Simulation summary

[r2SCAN] MnPdZnGa [F-43m]: magnetic moment = 1.00 Bohr magnetons per atom
[r2SCAN] ScCoZn [Pnma]: magnetic moment = 0.00 Bohr magnetons per atom
[r2SCAN] CaRu2Zn2B [P4/mmm]: magnetic moment = 0.06 Bohr magnetons per atom
[r2SCAN+rVV10] Cs2NaGdAt6 [Fm-3m]: magnetic moment = 0.70 Bohr magnetons per atom
[r2SCAN+rVV10] Eu2Ge2Se5 [P21/c]: magnetic moment = 0.00 Bohr magnetons per atom
[r2SCAN] CrRu5Si4 [P4/mmm]: magnetic moment = 0.00 Bohr magnetons per atom
[r2SCAN+rVV10] Ba6N3Se [P21/m]: magnetic moment = 0.03 Bohr magnetons per atom
[r2SCAN+U] Ag2PbMnF8 [P2/m]: magnetic moment = 0.00 Bohr magnetons per atom